Computed values

With DFT-LDA, we obtain for LiNO₃ (R3̄c, #167) (remark: doubtful) a me* of 2.94 mₑ.